{"formula": "Bi2HgSe2Cl4", "sg": "C2/m, #12", "xc": "PBEsol", "remark": "without LO-TO splitting", "highest zone-center phonon frequency [cm⁻¹]": 247}
{"formula": "LuZnAsO", "sg": "R-3m", "xc": "r2SCAN", "shear modulus [GPa]": 56, "Young's modulus [GPa]": 143}
{"formula": "Ca4BiSbO", "sg": "I4mm, #107", "xc": "QSGW with the vertex", "band gap by QSGW with the vertex [eV]": 2.16, "least direct gap by QSGW with the vertex [eV]": 2.40}
{"formula": "Sr2RhH2", "sg": "I4/mmm, #139", "xc": "PBEsol", "density [g/cm³]": 4.40, "states at Fermi level [per eV per atom]": 0.38}
{"formula": "BaOs4Bi12", "sg": "Im-3, #204", "xc": "a learned potential, quasi-harmonic to first order, on a structure that the potential relaxed and DFT didn't", "thermal expansion along c at 300 K by a learned potential [10⁻⁶/K]": 9.4}
{"formula": "Zn2NbOCl6", "sg": "C2/m, #12", "xc": "r2SCAN+rVV10", "volume [Å³ per atom]": 22.1}
{"formula": "beta-BiI", "sg": "C2/m", "xc": "Boltzmann transport at a constant relaxation time (r2SCAN's bands fitted to HSE06's, with spin-orbit coupling)", "Seebeck coefficient with 10²⁰ holes per cm³ at 600 K from the bands alone [μV/K]": 107, "ratio of the best axis's peak power factor with holes at 600 K to the worst axis's at that doping": 340.3, "complexity factor with 10²⁰ electrons per cm³ at 600 K": 1.0, "complexity factor with 10²⁰ holes per cm³ at 600 K": 1.5}
{"formula": "hP6-WB2", "xc": "r2SCAN", "resistivity at 300 K [μΩ cm]": 10.5}
{"formula": "ThGaAl", "sg": "P-6m2, #187", "xc": "r2SCAN", "resistivity at 300 K [μΩ cm]": 30.3}
{"formula": "CsGaH4", "sg": "P4_2/nmc, #137", "xc": "HSE06", "computed band gap [eV]": 5.74}
{"formula": "wurtzite MnO", "measured": "MnO (Fm-3m): density = 5.39 g/cm³ (single crystal, 298 K)", "xc": "r2SCAN+U", "density [g/cm³]": 4.43, "energy above competing phases [meV/atom]": -101}
{"formula": "Li8Pb3", "sg": "R-3m, #166", "xc": "r2SCAN", "net magnetic moment [μB per atom]": 0.00}